DFT results

Task: estimate the RPBE result for B diffusion within the Σ5 symmetric tilt grain boundary with (210) boundary plane and [001] tilt axis in fcc Rh (remark: the same calculation in r2SCAN missed its lab check).
Answer: segregation energy relative to the most stable site in bulk Rh (negative = favourable) -1.04 eV